DFT results

Tl6Al2Ga4S3Se9 in Cm, no. 8 by PBE+D3(BJ) → mixing enthalpy with respect to P3m1 Tl2Ga2SSe3 and P3m1 Tl2Al2SSe3 -4.128 meV/atom
Tl6Al4Ga2S3Se9 in Cm by PBE+D4 (remark: doubtful: it includes the strain energy of another functional's geometry) → mixing enthalpy with respect to P3m1 Tl2Ga2SSe3 and P3m1 Tl2Al2SSe3 -5.419 meV/atom